DFT results

According to DFT-PBE, NaCrO2 (#12) has an average Cr-site bond length (4 nearest neighbors) of 2.027 angstrom.